Task: estimate the PBEsol result for the nickel cobalt silicide Ni$_2$CoSi (space group F$\bar{4}$3m).
Answer: volume 10 Å³/atom

Q: What does HSE06 give for AgInTeSe (space group P1) (P1 order with 58% unlike pairs)?
A: The formation energy is -0.5 eV/atom.

Task: estimate the LDA result for Cu$_3$Sn$_4$GeO$_8$ (space group Pm) (at 3 GPa).
Answer: net magnetic moment 0.1 μB/atom

Task: estimate the r²SCAN result for pyrochlore Lu$_2$V$_2$O$_7$ (spin-paired calculation).
Answer: density of states within about 0.4 eV of the Fermi level 0.879 states/eV per atom and energy relative to the ferromagnetic start 485.2 meV per V atom

Task: estimate the PBEsol result for intermetallic Ta$_4$PtCu$_3$Al$_4$ (space group Amm2) (at 10 GPa).
Answer: density of states within about 0.4 eV of the Fermi level 0.597 states/eV per atom

Q: What does PET-OMAD-S+D3(BJ) (machine-learned potential) give for C$_{20}$H$_{19}$NO$_4$ (space group P$\bar{1}$) (-3.6% biaxial strain in (010), no Poisson relaxation)?
A: The energy relative to the unstrained cell is 1.852 meV/atom and the mean in-plane stress, positive in tension is -1.100 GPa.

Task: estimate the HSE06 result for intermetallic Hf$_5$Mo$_2$ (space group I4/mmm) (with the lattice vectors of Ti$_5$Mo$_2$).
Answer: computed band gap 0.0 eV

Task: estimate the HSE06 result for K$_2$GeCl$_6$ (space group I4/m).
Answer: computed smallest direct gap 3.379 eV

Task: estimate the r²SCAN result for MoNbS4 (space group Pmma).
Answer: computed band gap 0.0 eV

Task: estimate the r²SCAN result for intermetallic TiFe$_2$In (space group P4/mmm) (remark: doubtful: it relaxed to a cell whose proportions differ from the given one's by over 8%).
Answer: bulk modulus 106 GPa

Task: estimate the r²SCAN result for CaZnPH (space group P6$_3$mc).
Answer: computed smallest direct gap 2.421 eV

Q: What does GFN1-xTB (tight binding) give for Mo$_4$SSe$_6$Te (space group Cm) (remark: doubtful: it relaxed to a cell whose proportions differ from the given one's by over 8%)?
A: The hole mass (harmonic mean over directions) is 1.153 m_e.

Task: estimate the LDA result for SrH4O2Br2 (space group C2/m).
Answer: computed band gap 4.5 eV

Q: What does PBEsol+DMFT give for the molybdenum cobalt germanide MoCoGe (space group Pnma)?
A: The largest lasting moment of a d shell in the paramagnet is 0.228 μB, the largest instantaneous moment of a d shell is 1.796 μB and the mass enhancement of the quasiparticles is 1.337.

Q: What does PBEsol give for Al4Si3GeO14 (space group R-3m)?
A: The hole mass (harmonic mean over directions) is 1.234 m_e and the median energy of the optical transitions is 11.33 eV.

Q: What does PBEsol give for SrCaNI (space group R$\bar{3}$m)?
A: The shear modulus (Hill average) is 30.78 GPa, the Young's modulus (Hill average) is 76.83 GPa, the elastic constant C11 is 99.91 GPa, the elastic constant C12 is 34.29 GPa and the elastic constant C13 is 24.63 GPa.